Simulation summary

tetragonal RuIr (space group P4/mmm, no. 123), lattice parameters set to NbIr values
functional: DFT-PBEsol
remark: without LO-TO splitting
highest-frequency Γ mode without LO–TO splitting: 103 cm^-1